Calculated properties

trigonal GeO8Si2Zr (P3m1); MACE-MPA-0 (machine-learned potential); lowest q = 0 optical phonon frequency ν_opt (minus sign if imaginary): -126.5 cm-1